Within PBEsol on r²SCAN geometries, Be migration by the vacancy mechanism in W2C (space group P-31m) (on W's site, paired with a vacancy of W) (remark: not checked against measurements) is found to have a binding energy of the solute–vacancy pair (positive values mean binding) of 0.13 eV.
An N atom (bonded to 1 O at 1.48 Å and 3 Ga at 1.95 to 1.99 Å; 0.0 Å from the defect's centre; 0.9 Å into the GaN from the interface at the N face (000-1) of GaN) at an N dangling bond (backed by three Ga) (charge +1; 0.9 Å into the GaN from the interface at the N face (000-1) of GaN) in a stack of HfO2-covered GaN(0001) was studied in PBEsol ΔSCF on HSE06 geometries (remark: atoms' shifts narrowly missed their lab check; one small model of the interface; the defect has rebonded away from its first site), where its N 1s core-level shift relative to the same atom in the defect-free structure equals 1.38 eV, its N 1s core-level shift in the initial-state approximation, with respect to the same atom in the absence of the defect equals 1.75 eV and its N 1s ΔBE, final-state part (with defect minus without, same atom) equals -0.37 eV.
The band of the antisymmetric C-H stretch of CH3 bonded to N (the higher in wavenumber of 2 such; 6 modes per cell) at the reacting site after the step B-O-H* + Hf(NMe2)4 → B-O-Hf(NMe2)3* + HNMe2 (earlier: BCl3 binds at O-H and loses Cl as HCl, then H2O replaces the grafted group's Cl with OH, releasing HCl (twice)) on α-cristobalite SiO2(101) with 4.9 single silanols per nm² (1.6 nm² cell) was studied in r²SCAN+rVV10 (remark: such values missed their lab check in r2SCAN+rVV10; the product may have lower forms), where its ω_harm (lowest mode of the band) equals 3047 cm⁻¹ and its harmonic frequency ω of the band's highest-frequency mode equals 3097 cm⁻¹.
the decomposition of SiF2N(CH3)2* into SiFN(CH3)2* and F* over Ni/Si-terminated NiSi(010) (lattice constants ordered b < a < c) was studied in r²SCAN+rVV10//rev-vdW-DF2 (remark: the same calculation in rev-vdW-DF2 missed its lab check), where its activation energy (E_a) relative to the adsorbed reactant state equals 0.51 eV.
Interstitial Co (Co(i)) diffusion in orthorhombic iridium monosilicide (space group #62) (axes b < a < c) was studied in r2SCAN, where its Bader charge on Co in the most stable configuration equals -0.60 e, its magnetic moment of the cobalt atom in the minimum-energy configuration equals 0.77 μB, its defect-induced volume change upon relaxation, lowest-energy state equals 9.8 Å³, its d_min(Co-Si) in the lowest-energy configuration equals 2.16 Å and its d_min(Co-Ir) in the lowest-energy configuration equals 2.54 Å.
The etch step *Hf + *OH + HF(g) + HF(g) → *Hf-F + HF(g) + H2O(g) (HF turning OH into H2O, with a second HF as the proton's relay) on hydroxylated monoclinic HfO2(001), with 7.6 bridging OH per nm² (1.06 nm² cell) was studied in r²SCAN+rVV10 (remark: not checked against measurements; a better way to the gas may need less; no saddle was found; the barrier from the intact adsorbed state is unknown), where its overall barrier including desorption (largest rise from any state to a later one) equals 2.05 eV.
An In atom (bonded to 5 O; 3.72 Å from the defect) at an O vacancy (charge +2; the missing O was bonded to 3 In; nearest metals In at 2.0 Å, In at 2.1 Å, In at 2.2 Å, In at 3.4 Å and In at 3.6 Å) in amorphous In2O3 was studied in LAK on r²SCAN geometries (remark: such values missed their lab check, which had only other elements; a learned potential made the glass), where its indium-115 quadrupolar coupling C_Q equals -112 MHz.
Within r2SCAN, a single Ag impurity in porous organosilicate glass (SiCOH) with methyl groups numbering two-thirds of the Si atoms (charge 0, mean over cells) (remark: not checked against measurements; the glass is a bond-switching model) is found to have an overall barrier to travel 10 Å from the most stable position of 0.12 eV.
The Ag(Mo) defect in orthorhombic dimolybdenum carbide (space group #60) (rich limits set by the pure elements or spontaneous vacancies, ignoring other compounds) was studied in RPBE on r²SCAN geometries (remark: not checked against measurements), where its defect formation energy of dissolved Ag, Mo-rich chemical potentials, bulk Ag reference equals 2.84 eV and its defect formation energy of dissolved Ag, C-rich chemical potentials, bulk Ag reference equals 2.57 eV.
the aqueous oxidation of the Si-As bond of SiH2(OH)-AsH2 (a cluster model of arsenic-doped silicon) by ClO⁻ (3 further explicit waters, etchant at 1 mol/L, one-step oxidation) was studied in r²SCAN-D4/SMD//B3LYP-D4 (remark: this method missed its lab check), where its Gibbs energy change ΔG for forming the prereaction complex from the separated reactants at 25 °C equals 11.9 kJ/mol, its Gibbs energy of the transition state relative to the separated reactants (Si-O forms, As-O forms, Si-As breaks and O-Cl breaks, 25 °C) equals 32.6 kJ/mol and its ΔG_PC relative to isolated reactants (T = 25 °C) equals -342.3 kJ/mol.
Within r²SCAN+rVV10, a vacant O site near the amorphous Al2O3/monolayer MoS2 interface (6.2 Å into the amorphous Al2O3 from interface 1, total charge 0, reaction: the O vacancy + H2 → 2 H on its cations) (remark: one path at one site in one model; may include a change elsewhere in the stack; the H2 is bound to the site; more than one step, with one saddle converged; only H's modes are counted; not checked against measurements) is found to have a zero-point energy correction to the forward activation energy, with hydrogen of -0.067 eV, a zero-point energy contribution to the forward reaction barrier for deuterium of -0.048 eV, a ΔZPE of the reverse barrier with hydrogen of -0.023 eV, a ΔZPE‡_rev (D) of -0.016 eV, a ZPE(final state) − ZPE(initial state), H isotope of -0.045 eV and a ZPE(final state) − ZPE(initial state), D isotope of -0.031 eV.
Within DD-RSH-CAM, interstitial Si in BN (space group F-43m) (remark: a lower state may be missing; the guest may have taken a host atom's site; this method missed its lab check) is found to have a lowest stable charge state q of -1 e.
Within harmonic transition-state theory on optB88-vdW//rev-vdW-DF2, the surface reaction NH3* + Cl* → NH2* + HCl* on ScSi(010) (setting c < a < b) with a mixed Sc/Si surface termination (remark: the same calculation in rev-vdW-DF2 missed its lab check on barriers; freeing the products takes more than this barrier; the path's real top is probably higher; only an estimate, as no saddle converged; a reactant or product has no intact minimum) is found to have a lg(k_f/s⁻¹) at 200 °C, site-normalised, unit coverages of -5.5, a lg(k_f/s⁻¹) at 300 °C, site-normalised, unit coverages of -2.3 and a lg(k_f/s⁻¹) at 400 °C, site-normalised, unit coverages of -0.1.
titanium-doped germanium (Fd-3m) with a substitutional dopant concentration of 6.8×10²⁰ cm⁻³ (1.56 at.%) (periodic array of neutral dopants, at the undoped r2SCAN lattice) was studied in r2SCAN, where its average linear lattice strain if the cell were allowed to relax equals 0.166 % and its solute lattice expansion coefficient (linear strain per solute number density) equals 2.43 Å³.
Within r²SCAN on r²SCAN+rVV10 geometries, a free-standing (011) slab of polar orthorhombic (Pca21) ZrO2 with 8 cation layers (polar axis c, with 1 × (O replaced by N on the positive face and H⁺ added on the negative face) per 38 Å² cell) (remark: not checked against measurements; the bare film is only metastable) is found to have an E(modified film + released H2O) − E(bare film + consumed NH3), per pair of charges added to the faces of 0.531 eV.
The reaction B-N + HBr → B-Br + H-N of one molecule with one B-N bond in amorphous SiBCN with 8 at.% H (Si28B24N54C8H10 model) (at one 1.44 Å bond picked as typical, with the attacked B bonded to 2 N and 1 C, and the leaving N to 2 B and 1 Si at angles of 98° and 129° to the bond) was studied in PBE0-D3(BJ) on r²SCAN+rVV10 geometries (remark: not checked against measurements; the glass is a bond-switching model; this glass's gap and easiest reactions may be those of defects), where its pre-reactive complex energy relative to the separated reactants (free molecule and empty glass) equals 1.80 eV.
Within HSE06 on r²SCAN+rVV10 geometries, Sn-substituted Pca2₁ HfO2, 6.25% of cation sites ((001) film at +2% biaxial strain, one quasi-random Hf30Sn2O64 cell, lowest unconstrained path found for polarization reversal in 32 formula units) (remark: not checked against measurements; the path passes a structure below both polar states; its saddle is one of uniform reversal) is found to have a polarisation switching barrier of 3.4 meV per formula unit.
Within harmonic transition-state theory on rev-vdW-DF2, the reaction Rh(Cp)* → Rh(cyclo[CCHCHCHCH])* + H* on Rh(111) (remark: this method missed its lab check on barriers; an adsorbate's ring lies on the surface, and has nearly left its metal) is found to have a 300 °C reverse rate constant per site at unit coverages, log10(k/s⁻¹) of 3.4.
Within harmonic transition-state theory on optB88-vdW//rev-vdW-DF2, Al(N(CH3)2)Cl(ads) → Al(N(CH3)2)(ads) + Cl(ads) on D0₂₃ ZrAl3(110) (Al-terminated) (remark: the same calculation in rev-vdW-DF2 missed its lab check on barriers) is found to have a log10 of the forward rate coefficient in s⁻¹ at 200 °C of 6.3, a log10 of the forward rate coefficient in s⁻¹ at 300 °C of 7.4, a log10 of the forward rate coefficient in s⁻¹ at 400 °C of 8.2 and a 300 °C reverse rate constant per site at unit coverages, log10(k/s⁻¹) of 11.6.
the aqueous [Fe(C4H5NO4)(H2O)3]⁺ ion (distorted octahedral, sextet, ligand bound by 1 amine N and 2 carboxyl O; ligand, in any protonation state: iminodiacetate) was studied in B3LYP-D4/C-PCM with no outer waters, where its maximum harmonic vibrational wavenumber equals 3811 cm⁻¹.
wurtzite-structure GaN with 16.7% of its cation sites occupied by In ((0001) film at -1% biaxial strain, one quasi-random Ga40In8N48 cell, uniform polarization reversal through the layered hexagonal structure) was studied in r²SCAN+rVV10, where its mean anion travel with respect to the cation sublattice equals 1.328 Å and its path-averaged dynamical charge of the anion equals -2.94 e.
Within detailed balance with unit sticking on optB88-vdW//rev-vdW-DF2, Al(N(CH3)2)2Cl adsorbed on the Al/Ru-terminated RuAl(110) surface (remark: the same calculation in rev-vdW-DF2 missed its lab check on binding energies) is found to have a log10 of the rate constant for desorption in s⁻¹ at 200 °C of -11.3, a log10 of the rate constant for desorption in s⁻¹ at 300 °C of -5.9 and a log10 of the rate constant for desorption in s⁻¹ at 400 °C of -2.2.
Within r2SCAN, a Ga atom (neighbours O at 1.83, 1.90, 1.91 and 1.94 Å; H at 1.74 Å; nearest metal In at 3.08 Å; 1.74 Å from the defect) at an O vacancy holding one H (charge +1; as H on metal; the missing O was bonded to 2 In and 2 Ga; nearest metals In at 2.1 Å, Ga at 2.2 Å, Ga at 2.4 Å, In at 2.5 Å and Zn at 2.9 Å) in amorphous In-Ga-Zn oxide (In:Ga:Zn = 2:3:1) (remark: not checked against measurements; a learned potential made the glass; without the cell's charged background, about 0.2 eV higher per unit of positive charge; with the core hole its sign may differ) is found to have a Ga 1s binding energy shift without final-state effects, relative to the Ga average in the defect-free film of -0.01 eV and an initial-state contribution to the Ga 1s binding energy shift, referenced to the same atom with no defect present of 0.18 eV.
Within HSE06 on r²SCAN geometries, an O atom (bonded to 4 In; to 3 In without the defect; 2.77 Å from the defect) at an O vacancy holding one H (charge +1; as H on metal; the missing O was bonded to 3 In; nearest metals In at 2.0 Å, In at 2.0 Å, In at 2.2 Å, Zn at 3.3 Å and In at 3.6 Å) in a-InZnO (In:Zn = 5:1) (remark: such values missed their lab check; a learned potential made the glass; the sign means little, as η is near 1) is found to have a ¹⁷O QCC (C_Q) of -2.52 MHz.